Simulation summary

Q: What does r²SCAN+SOC give for a Si-for-Ga substitution (SiGa) (next to 6 Ga, 2 Hf and 4 Ti) in HfTiGa4 in I-4m2 (1 in 16)?
A: The average DOS within approximately ±0.4 eV of the Fermi level is 0.356 states/eV per atom.

Q: What does LDA+U give for a 2D sheet of VCrO2Cl2 in Pmm2 (3 layers)?
A: The net magnetization is 0.83 μB/atom.

Q: What does r²SCAN+rVV10 give for a 2D sheet of HfZrS6?
A: The ionization potential (IP) is 6.22 eV.

Q: What does r2SCAN give for a Zn-for-Au substitution (ZnAu) in L12 AuAg3 in Pm-3m (1 in 8)?
A: The substitution energy is 0.18 eV.

Q: What does PBEsol give for the (10-10) surface plane of cinnabar mercury telluride in P3121 (6.5 Å film)?
A: The ionization potential (IP) is 4.84 eV.
In the lab, HgTe (F-43m) shows an ionisation energy of 5.5 eV (photoelectric threshold).

Task: estimate the PBE+D3(BJ) result for MoReS2Se2 in Cm.
Answer: average spacing between neighboring layers 6.202 Å

Q: What does r2SCAN give for a (0001) film of Fe3Sn (about 8 Å thick, with Re for the outermost Sn) (remark: doubtful)?
A: The calculated VBM–CBM gap is 0.00 eV.

Task: estimate the MACE-MPA-0 (machine-learned potential) result for the (10-10) surface plane of MnZnSe2 in P-3m1 (9.8 Å film).
Answer: surface energy γ 0.30 J m⁻²

Task: estimate the PBEsol result for the (11-20) surface plane of HgZnSSe in R3m (8.1 Å film).
Answer: electron affinity (EA) 4.50 eV

Q: What does PBEsol give for a neutral Se vacancy (VSe) (next to 1 Bi and 2 Sb) in a sheet of BiSbSe2Te (20-atom cell) (remark: doubtful)?
A: The electron affinity (EA) is 4.63 eV.

Q: What does PBE give for the (111) surface plane of cesium tin(IV) iodide double perovskite (13.3 Å film)?
A: The ionization potential (IP) is 5.38 eV.
Experiment gives Cs2SnI6 (Fm-3m) an ionisation energy of 5.92 eV (approximate value, X-ray photoelectron spectroscopy).

Task: estimate the revTPSS result for a neutral O vacancy (VO) in magnesium oxide (MgO) in P42/mnm (32-atom cell, Mg-rich) (remark: doubtful: it includes the strain energy of another functional's geometry).
Answer: defect formation energy 0.77 eV

Q: What does PBE give for a 2D sheet of Hf2TaS5Se in Cm (1 layer)?
A: The calculated VBM–CBM gap is 0.00 eV.

Q: What does PBEsol give for Sn2GeSiO8 in Pm?
A: The bulk modulus B_0 is 220 GPa.

Task: estimate the r²SCAN+D3(BJ) result for a sheet of 1T-TaS2 in P-3m1 (4 layers).
Answer: average DOS within approximately ±0.2 eV of the Fermi level 0.510 states/eV per atom

Task: estimate the PBEsol result for the (11-20) surface plane of MgCd3Te4 in R3m (4.6 Å film).
Answer: electron affinity (EA) 3.33 eV

Q: What does LDA give for the (11-20) surface of PbZnSSe in P3m1 (3.9 Å film) (remark: doubtful: the cells may differ in a second way, such as a distortion that only some of them made, so their differences needn't come from the stated change)?
A: The calculated lowest direct band-gap energy E_dir is 2.600 eV.

Q: What does r2SCAN give for the (10-10) surface plane of beta-ditantalum nitride (4.6 Å film)?
A: The workfunction is 3.68 eV.

Q: What does PBE give for spinel MgRh2O4 in Fd-3m (remark: doubtful)?
A: The static ε_r is 10.8.

Task: estimate the PBEsol result for a neutral Al-on-Ga antisite (site 1 of 2) in InGaAlAs3 in Pm (24-atom cell, from the pure elements).
Answer: defect formation energy -0.26 eV

Task: estimate the MACE-MPA-0 (machine-learned potential) result for Ag3Al4 in R3m (remark: without LO-TO splitting).
Answer: top zone-centre optical mode 258 cm⁻¹

Task: estimate the HSE03 result for the (110) surface plane of zinc-blende gallium antimonide (8.8 Å film).
Answer: electron affinity (EA) 3.84 eV
Experimentally, it has an electron affinity of 4.06 eV (single crystal, (110) face, photoelectric threshold minus gap).

Q: What does rSCAN give for CoNi2Si3Ge3 in Imm2 (remark: doubtful: it includes the strain energy of another functional's geometry)?
A: The E_f is -0.19 eV atom⁻¹.

Q: What does HSE06@PBE give for the (010) surface plane of GaAl3S6 in Cm (3.6 Å film)?
A: The calculated lowest direct band-gap energy E_dir is 2.707 eV.

Q: What does r2SCAN give for the (100) surface plane of tungsten digermanide (WGe2) in I4/mmm (11.6 Å film)?
A: The surface energy γ is 2.06 J m⁻².

Q: What does PBE give for a neutral O vacancy (site 4 of 4) in Hf2SnSiO8 in Cmm2 (24-atom cell, from the pure elements)?
A: The defect formation energy is 3.80 eV.

Q: What does WC give for a neutral O vacancy (VO) (4-fold site) in α-lithium metaborate (32-atom cell, from the pure elements) (remark: doubtful: it includes the strain energy of another functional's geometry)?
A: The defect formation energy is 6.54 eV.

Q: What does SevenNet-l3i5 (machine-learned potential) give for Li4Al3GaO8 in P1?
A: The bulk modulus B_0 is 89 GPa.

Task: estimate the PBEsol result for the (001) surface plane of B27 iron monoboride (8.0 Å film).
Answer: average DOS within approximately ±0.2 eV of the Fermi level 0.678 states/eV per atom, spin polarization near the Fermi level -37.46 % and max. atomic spin moment m_s 1.978 μB

Task: estimate the LDA result for a 2D sheet of alpha-platinum dioxide in P-3m1 (2 layers).
Answer: cleavage energy E_cl 0.22 J m⁻²

Q: What does PBEsol+D3(BJ) give for a sheet of BiSb3Se3Te3 (remark: doubtful)?
A: The ionization potential (IP) is 5.00 eV.

Task: estimate the PBE result for the (010) surface plane of InGaAlP3 in Cm (5.9 Å film).
Answer: calculated VBM–CBM gap 0.57 eV